La6 P2 Se3 Si1 (C2/m, monoclinic), point defect H_i^{0}, 36-atom supercell, referenced to the pure elements / PET-OMat-S (machine-learned potential) / energy of formation -0.14 eV
Ge2Sb4STe7 (Pm), neutral Sb vacancy (site 1 of 4), 28-atom cell, from the pure elements / r²SCAN+rVV10 (remark: doubtful: the cells may differ in a second way, such as a distortion that only some of them made, so their differences needn't come from the stated change) / energy of formation 1.08 eV
Pt14 Rh1 W1 (P4/mmm, tetragonal), point defect Rh_Pt^{0} (site 5 of 5), 32-atom supercell, referenced to the pure elements / HSE06 (remark: doubtful: it includes the strain energy of another functional's geometry) / energy of formation 0.05 eV
Cr1 Mo1 W1 (P3m1, trigonal), point defect Vac_Cr^{0} (next to 3 Cr, 5 Mo and 6 W), 36-atom supercell, referenced to the pure elements / r2SCAN / energy of formation 2.77 eV
C2 In2 Ti1 V3 (P3m1, trigonal), point defect Va_V^{0} (site 1 of 3), 32-atom supercell, referenced to the pure elements / PBEsol / energy of formation 3.39 eV
Al3PSb2 (Pm), neutral O interstitial, 48-atom cell, from the pure elements / MS-PBEl (remark: doubtful: it includes the strain energy of another functional's geometry) / energy of formation -2.47 eV
C5 Ge2 Si5 Sn2 (R3m, rhombohedral), point defect Vac_Ge^{0} (site 1 of 2), 42-atom supercell, referenced to the pure elements / SevenNet-l3i5 (machine-learned potential) / energy of formation 0.26 eV
Ca1 La2 Zn1 (P4mm, tetragonal), point defect Vac_La^{0} (13-fold site), 32-atom supercell, referenced to the pure elements / vdW-DF-cx (remark: doubtful: it includes the strain energy of another functional's geometry) / energy of formation 2.41 eV
PdCuSn4 (Fmmm), neutral Cu-on-Sn antisite, 24-atom cell, from the pure elements / HSE06 (remark: doubtful: it includes the strain energy of another functional's geometry) / energy of formation 0.09 eV
Ge2 La2 N1 Sc2 (I4/mmm, tetragonal), point defect Ge_Sc^{0}, 35-atom supercell, referenced to the pure elements / HSE06 (remark: doubtful: it includes the strain energy of another functional's geometry) / energy of formation 3.37 eV
Fe1 Ni1 Zn2 (P4mm, tetragonal), point defect Fe_Zn^{0} (next to 4 Ni and 8 Zn), 32-atom supercell, referenced to the pure elements / r2SCAN (remark: doubtful) / energy of formation 0.43 eV
Yb4Rh7Ge6 (Im-3m), neutral Rh vacancy (4-fold site), 34-atom cell, from the pure elements / SevenNet-0 (machine-learned potential) / energy of formation 1.76 eV
Mg7 Sc1 (Fm-3m, cubic), point defect Vac_Sc^{0}, supercell size: 64 atoms, chemical potential limit: Sc-rich / MACE-MPA-0 (machine-learned potential) / energy of formation 1.11 eV
In3 Sn1 (Pm-3m, cubic), point defect C_i^{0}, supercell size: 32 atoms, chemical potential limit: In-rich / PET-MAD-S 1.6 (machine-learned potential) / energy of formation 2.68 eV
Ni1 Ru2 Y3 (P4/mmm, tetragonal), point defect Vac_Ru^{0}, 24-atom supercell, referenced to the pure elements / HSE06 (remark: doubtful: it includes the strain energy of another functional's geometry) / energy of formation 0.96 eV
As1 Au3 Ba2 Sn4 (P-4m2, tetragonal), point defect Au_Sn^{0} (site 1 of 3), 30-atom supercell, referenced to the pure elements / r²SCAN+SOC (remark: doubtful: it includes the strain energy of another functional's geometry) / energy of formation 0.59 eV
As2 B5 P2 Sb1 (R3m, rhombohedral), point defect H_i^{0}, 30-atom supercell, referenced to the pure elements / HSE06 (remark: doubtful: it includes the strain energy of another functional's geometry) / energy of formation 1.79 eV
Hf3 S5 Te1 (P31m, trigonal), point defect Vac_Hf^{0}, 54-atom supercell, referenced to the pure elements / PBEsol (remark: doubtful: it includes the strain energy of another functional's geometry) / energy of formation 6.88 eV
Sc4PAsSb2 (P2/m), neutral As-on-P antisite, 32-atom cell, from the pure elements / PBEsol / energy of formation 0.23 eV
Be1 Te2 Zn1 (Cm, monoclinic), point defect Vac_Te^{0} (site 3 of 4), 32-atom supercell, referenced to the pure elements / TM (remark: doubtful: it includes the strain energy of another functional's geometry) / energy of formation 3.33 eV
Hf3 Se9 Te1 Ti2 (P3m1, trigonal), point defect Vac_Ti^{0} (next to 6 Se), 45-atom supercell, referenced to the pure elements / SG4 (remark: doubtful: it includes the strain energy of another functional's geometry) / energy of formation 4.46 eV
Hf2 Nb1 O8 Sc1 (I-4, tetragonal), point defect Vac_Hf^{0} (4-fold site), 24-atom supercell, referenced to the pure elements / MACE-MPA-0 (machine-learned potential) / energy of formation 15.87 eV
Mo1 Rh1 Zr2 (P4/mmm, tetragonal), point defect Zr_Rh^{0}, 32-atom supercell, referenced to the pure elements / PBEsol / energy of formation 1.98 eV
Cr1 N3 Ti1 Zr1 (I4mm, tetragonal), point defect Vac_N^{0} (next to 4 Cr, 1 Ti and 1 Zr), 30-atom supercell, referenced to the pure elements / PBEsol / energy of formation 2.05 eV
O4 S3 Y4 (Amm2, orthorhombic), point defect Vac_Y^{0} (site 3 of 3), 33-atom supercell, referenced to the pure elements / PBEsol / energy of formation 11.16 eV
LaRuPd2Al4 (R-3m), neutral Al interstitial, 32-atom cell, from the pure elements / PBEsol / energy of formation 0.71 eV
Mo2 Re1 Te8 V1 (Imm2, orthorhombic), point defect Mo_i^{0}, 24-atom supercell, referenced to the pure elements / r²SCAN+rVV10 (remark: doubtful) / energy of formation 1.59 eV
Al4 In1 Sb5 (I-4m2, tetragonal), point defect Al_Sb^{0} (site 3 of 3), 30-atom supercell, referenced to the pure elements / SOGGA (remark: doubtful: it includes the strain energy of another functional's geometry) / energy of formation 2.67 eV
C1 Ge2 Si3 (Cm, monoclinic), point defect Ge_i^{0}, 36-atom supercell, referenced to the pure elements / BEEF-vdW (remark: doubtful: it includes the strain energy of another functional's geometry) / energy of formation 3.29 eV
RbTlC2O6 (R-3), neutral Tl vacancy, 40-atom cell, from the pure elements / HSE06 (remark: doubtful: it includes the strain energy of another functional's geometry) / energy of formation 7.25 eV
Al3 Ga1 Sb4 (Pmm2, orthorhombic), point defect Sb_Al^{0} (site 2 of 2), 32-atom supercell, referenced to the pure elements / vdW-DF-cx (remark: doubtful: it includes the strain energy of another functional's geometry) / energy of formation 1.91 eV
Fe2CoPt (I-4m2), neutral Co-on-Pt antisite, 36-atom cell, from the pure elements / PBEsol / energy of formation 0.66 eV